First-principles data

LaRuSn intermetallic [No. 12], (001) slab, thickness t = 14.9 Å by BLYP => E_vac − EF 2.01 eV